First-principles data

According to PBEsol, polar orthorhombic ZrO2 (space group Pca2_1) with 6.25% of the cations replaced by Y and 6.25% by Nb (stress-free, one quasi-random Zr28Y2Nb2O64 cell) (remark: not checked against measurements) has an average ion-clamped dielectric constant ε_∞ of 5.56. At the r2SCAN level, tetragonal (P42/nmc) ZrO2 with Al on 6.25% of the cation sites and compensating vacancies on 1.56% of the O sites (clamped to the polar phase's (111) plane at -3% biaxial strain, in its own lowest orientation, one quasi-random Zr30Al2O63 cell) (remark: not checked against measurements; the tetragonal cell is distorted, and is tetragonal only on average) shows an average ion-clamped dielectric constant ε_∞ of 4.87. At the PBEsol level, tetragonal (P42/nmc) Hf0.5Zr0.5O2 with Gd on 6.25% of the cation sites and compensating vacancies on 1.56% of the O sites (clamped to the polar phase's (111) plane at -3% biaxial strain, in its own lowest orientation, one quasi-random Hf15Zr15Gd2O63 cell) (remark: not checked against measurements; the tetragonal cell is distorted, and is tetragonal only on average) shows an average ion-clamped dielectric constant ε_∞ of 5.19. According to r2SCAN+rVV10, Ca/Ta co-doped tetragonal ZrO2 (P42/nmc) with 3.12% Ca and 6.25% Ta on the cation sites (stress-free, one quasi-random Zr29Ta2CaO64 cell) (remark: not checked against measurements) has an average ion-clamped dielectric constant ε_∞ of 5.10. At the r2SCAN+rVV10 level, Hf0.5Zr0.5O2:Sc,Ta (12.5 and 12.5 cat%, respectively) in the monoclinic P21/c phase (stress-free, one quasi-random Hf12Zr12Sc4Ta4O64 cell) (remark: not checked against measurements) shows an average ion-clamped dielectric constant ε_∞ of 4.82. According to r2SCAN, Ga/V co-doped tetragonal ZrO2 (P42/nmc) with 6.25% Ga and 6.25% V on the cation sites (stress-free, one quasi-random Zr28Ga2V2O64 cell) (remark: not checked against measurements; the tetragonal cell is distorted, and is tetragonal only on average) has an average ion-clamped dielectric constant ε_∞ of 5.06. At the HSE06 level, La,Ga-codoped t-ZrO2 (P42/nmc) with 6.25% La and 6.25% Ga on the cation sublattice and 3.12% of O sites vacant for charge compensation (stress-free, one quasi-random Zr28La2Ga2O62 cell) (remark: not checked against measurements; the tetragonal cell is distorted, and is tetragonal only on average) shows an average ion-clamped dielectric constant ε_∞ of 4.59. According to PBEsol, tetragonal (P42/nmc) HfO2 with Y on 12.5% of the cation sites, Ti on 6.25% of the cation sites and compensating vacancies on 3.12% of the O sites (stress-free, one quasi-random Hf26Y4Ti2O62 cell) (remark: not checked against measurements; the tetragonal cell is distorted, and is tetragonal only on average) has an average ion-clamped dielectric constant ε_∞ of 5.14.